Calculations on Sn₂Cu₄La (I4/mcm, tetragonal) with PBEsol+D3 yield a near-Fermi-level density of states (DOS, window half-width ≈ 0.4 eV) of 0.288 states/eV per atom. Calculations on RuTi₇ (I4/mmm, tetragonal) with PET-OMat-S (machine-learned potential) yield an enthalpy of formation of -0.13 eV/atom. With HISS, we obtain for PtIrRu₄W₂ (C2, monoclinic) (C2-ordered) a theoretical E_gap of 0.00 eV. Calculations on Cu₂Fe₃Ir₃ (Cmmm, orthorhombic) with DFT (PBEsol) yield a lowest optical phonon frequency at Γ (imaginary shown as negative) of 99.68 1/cm.